{"formula": "C-type Y2O3", "case": "N_O–Ca_Y center, charge +2, spin 1, on the Y site with 6 O at a mean 2.28 Å, about C1 symmetry, nucleus: Y with 6 O at 2.16 to 2.63 Å, 3.4 Å from the atom with the most spin", "xc": "DD-PBE0 on HSE06 geometries", "remark": "the isotropic part lacks core polarization", "⁸⁹Y isotropic hyperfine coupling constant [MHz]": -2.35, "anisotropic ⁸⁹Y hyperfine parameter b (A∥ = a + 2b) [MHz]": -0.57}